Compound, Symmetry, System, Method, Remark, Result
IGZO, "R3m, No. 160", "Ir replacing Zn, ordered model, q = +3, n_def = 1×10²⁰ cm⁻³, without phonon-carrier scattering", PBEsol (partly with r2SCAN force constants) + T-matrix and Boltzmann transport, "the same calculation in r2SCAN missed its lab check on dopants that give free carriers; the real, disordered material conducts heat much less well", mean rate of pure mass-difference scattering of phonons by defects at 0.5 THz 0.024 ns⁻¹; mean rate of pure mass-difference scattering of phonons by defects at 1 THz 0.53 ns⁻¹; mean rate of pure mass-difference scattering of phonons by defects at 1.5 THz 5.3 ns⁻¹; mean rate of pure mass-difference scattering of phonons by defects at 2 THz 75 ns⁻¹; mean rate of pure mass-difference scattering of phonons by defects at 3 THz 52 ns⁻¹; mean rate of pure mass-difference scattering of phonons by defects at 4 THz 35 ns⁻¹
zinc-blende indium monophosphide, "F-43m, No. 216", "C replacing In, charge state -1, off-center C, free-carrier scattering neglected, defect concentration 1×10²⁰ cm⁻³", PBEsol (partly with r2SCAN force constants) + T-matrix and Boltzmann transport, "the same calculation in r2SCAN missed its lab check on dopants that give free carriers; rough, as its electronic state depends on the k-points; the force constants are rough", mean rate of pure mass-difference scattering of phonons by defects at 0.5 THz 0.045 ns⁻¹; mean rate of pure mass-difference scattering of phonons by defects at 1 THz 0.80 ns⁻¹; mean rate of pure mass-difference scattering of phonons by defects at 1.5 THz 5.5 ns⁻¹; mean rate of pure mass-difference scattering of phonons by defects at 2 THz 27 ns⁻¹; mean rate of pure mass-difference scattering of phonons by defects at 3 THz 210 ns⁻¹